Calculated properties

ordered In0.2Al0.8P0.6As0.4 in Cm was studied in GGA-PBE, where its lattice constant a equals 13.32 Å, its lattice constant b equals 4.012 Å, its lattice constant c equals 9.832 Å, its density equals 3.380 g/cm³, its mean distance to the nearest neighbour equals 2.428 Å and its β of the conventional cell equals 119.5 °. Neutral Va_Cu in chalcopyrite GaCuSe2 (32-atom supercell, referenced to the pure elements) was studied in PET-MAD-S 1.6+D3(BJ) (machine-learned potential), where its formation energy equals 0.18 eV. A sheet of 1T-HfS2 in P-3m1 (1 layer) was studied in GLLB-SC, where its mean electron effective mass equals 0.46 electron masses. Within PBE0@PBE, the (100) face of ordered In0.8Al0.2P0.4As0.6 in C2 (18.7 Å thick film) is found to have a calculated band gap of 2.11 eV. Se_Te (next to 2 Bi and 1 Sb) in a sheet of BiSbTe3 (1/12 substitution) was studied in GGA-PBEsol (remark: doubtful), where its ionization potential equals 5.13 eV. AlRu2Mo in Fm-3m was studied in PET-OMat-S (machine-learned potential), where its formation energy equals -0.31 eV per atom. Within DFT-LDA, Cu2Al3 in P-3m1 is found to have a density of states within about 0.4 eV of the Fermi level of 0.291 states/eV per atom. Within GGA-PBEsol, the (10-10) surface of TaNb2C3 in P-3m1 (10.9 Å film) is found to have a surface energy of 3.52 J/m². HfSeS in Cm was studied in PBE+D3(BJ), where its bulk modulus equals 37 GPa. Within PBE+D3(BJ), neutral Va_O (next to 2 Al and 1 Ga) in monoclinic AlGaO3 (30-atom supercell, referenced to the pure elements) (remark: doubtful: it includes the strain energy of another functional's geometry) is found to have a formation energy of 5.99 eV. The (111) surface of vacancy-ordered double perovskite Rb2TeCl6 in Fm-3m (6.1 Å film) was studied in r²SCAN, where its ionization potential equals 6.28 eV. Within GGA-PBEsol, neutral Va_Ti in ordered Ti0.5Zr0.5N in P4/mmm (cell size N_atoms = 32) is found to have a density of states within about 0.4 eV of the Fermi level of 0.406 states/eV per atom.